CN [Pnnm] (at 8 GPa) was studied in PBEsol, where its volume equals 6.0 Å³/atom.

Within rev-vdW-DF2, SnH8 [I-4m2] (at 1 GPa) (remark: doubtful: two programs disagree under rev-vdW-DF2) is found to have a volume of 11.7 Å³/atom.